Crystal & Functional & Remark & Adsorption energy (negative values indicate binding) [eV] & Formation energy referenced to gas-phase HF, SiH4, HI and H2 [eV] \\
\hline
SiFI3(ads) on Si-terminated TiSi2(111), C54 phase & RPBE//rev-vdW-DF2 & the same calculation in rev-vdW-DF2 missed its lab check & 0.43 & -2.38 \\